First-principles data

cubic indium oxide, ruthenium-on-indium substitution, charge +1, spin 1, on the In site with 6 O at a mean 2.18 Å, about Ci symmetry, nucleus: O with 1 Ru at 1.97 Å and 3 In at 2.22 to 2.30 Å, 1.97 Å from the atom with the most spin, mean of 2 alike by DD-PBE0 on HSE06 geometries => ¹⁷O isotropic hyperfine coupling constant -2.66 MHz, anisotropic ¹⁷O hyperfine coupling constant b (A∥ = a + 2b) 4.65 MHz, CQ(¹⁷O) -3.02 MHz, local spin population from Voronoi analysis 0.103 electrons
silicon-I, substitutional bismuth adjacent to substitutional boron, in its lowest form at each charge by DD-r²SCAN => relaxation volume in charge state 0 -1.4 Å³, biaxial strain coefficient of the formation energy, (001) plane, tensile strain positive, charge state q = 0 11 meV/%, dE_f/dε for uniaxial stress ∥ [110] (ε > 0 in tension, q = 0, min. over orientations) -3 meV/%, highest slope of formation energy vs. tensile strain among defect orientations, uniaxial stress along [110], charge 0 13 meV/%
oxidation of the Ge–Si bond in Ge(SiH3)2(OH)-SiH3 (a cluster model of SiGe) by aqueous H2O2 in the presence of F⁻, 3 further explicit waters, etchant at 1 mol/L, its parts already together, multistep oxidation by PBE0-D3(BJ)/SMD//B3LYP-D4 (remark: this method missed its lab check) => Gibbs energy of the fourth intermediate relative to the separated reactants (with the bond broken and nothing in its place, 25 °C) 42.3 kJ/mol, Gibbs energy of the fifth transition state relative to the separated reactants (Ge-O forms, O-O breaks and 3 H transfers, 25 °C) 65.2 kJ/mol, Gibbs free energy of the product complex relative to the separated reactants at 25 °C -403.4 kJ mol⁻¹
amorphous In-Ga-Zn oxide (In:Ga:Zn = 1:1:4), O atom (bonded to 1 In, 1 Ga and 1 Zn; 3.23 Å from the defect) at an O vacancy holding one H (charge +1; as H on metal; the missing O was bonded to 2 In and 2 Zn; nearest metals In at 1.9 Å, Zn at 2.0 Å, Zn at 2.2 Å, In at 3.0 Å and Ga at 3.0 Å) by DFT-r2SCAN (remark: such values missed their lab check; a learned potential made the glass) => nuclear quadrupole coupling constant C_Q of ¹⁷O 3.63 MHz, EFG asymmetry parameter η 0.14
single Pt adatom at a type-A step edge (square microfacet) of Al(111) by DFT-PBEsol (remark: the adatom is metastable, as it's lower once it enters or rearranges the surface) => step-foot site energy referenced to the terrace -1.175 eV
YAG (YAG), gold interstitial, with the pure elements as reservoirs by DFT-HSE06 (remark: a lower state may be missing; not checked against measurements) => formation energy with the Fermi level at midgap 6.44 eV, q minimizing the formation energy E_f(q) at EF = Eg/2 above the VBM 1 e, defect formation energy of the +3 charge state for EF at the valence band edge -0.05 eV, defect formation energy of the +1 charge state for EF at the valence band edge 3.29 eV, defect formation energy of the -1 charge state for EF at the valence band edge 12.41 eV
beta-gallium oxide, lithium-on-gallium substitution adjacent to an iron-on-gallium substitution, charge -2, spin 5/2, on the Ga site with 6 O at a mean 2.00 Å and the Ga site with 6 O at a mean 2.00 Å, about C1 symmetry, nucleus: Fe with 6 O at 1.86 to 2.24 Å, part of the defect and with the most spin by DFT-HSE06 (remark: transition-metal guests' couplings missed their lab check; the orbital term is left out, and may be large) => A_iso(⁵⁷Fe) -20.7 MHz, axial component T of the ⁵⁷Fe hyperfine tensor (A∥ = a_iso + 2T) 0.11 MHz
H-decorated B_C near the interface of SiO2 on 4H-SiC(11-20), 2.2 Å into the 4H-SiC from interface 1 by DFT-HSE06 (remark: one site in one model; the passivant doesn't stay bonded at the defect; its depth differs with its charge; this method missed its lab check) => Fermi-contact term A_iso for B-11, atom of highest spin density, q = +3 42.0 MHz